Within r2SCAN, Hg4Mg3Se7 in R3m is found to have a second-order elastic constant C44 of 13.14 GPa, a Voigt-Reuss-Hill Poisson ratio ν_VRH of 0.363, a longitudinal sound velocity v_l (polycrystalline) of 3.404 km s⁻¹, an isotropic aggregate V_S of 1.579 km s⁻¹ and a Debye temperature (elastic) of 174.0 K.